Ta₃W (Pm-3n) by PET-MAD-S 1.6 (machine-learned potential) => atomic volume 18 A^3/atom
Mo3Ru2Cu (P4/mmm) by PET-MAD-S 1.6 (machine-learned potential) => atomic volume 14 A^3/atom
Mg₆ZnAl (Pm-3) by DFT-r2SCAN => atomic volume 20 A^3/atom
Sr₂Au₃Ga (Pmm2) by PET-OMat-S (machine-learned potential) => atomic volume 26 A^3/atom